Calculated properties

substrate-free film of 10 cation layers cut parallel to (0001) from a wurtzite-type GaN crystal (P63mc), 2×2 cell, with 1 × (N³⁻ added on the positive face and N³⁻ taken off on the negative face) per 35 Å² cell by r2SCAN+rVV10 (remark: not checked against measurements) => surface stress along the cell's 6.37 Å edge (positive if tensile) -0.63 N/m, surface stress perpendicular to the cell's 6.37 Å edge (positive if tensile) -0.64 N/m, magnitude of the shear surface stress along the cell's 6.37 Å edge 0.00 N/m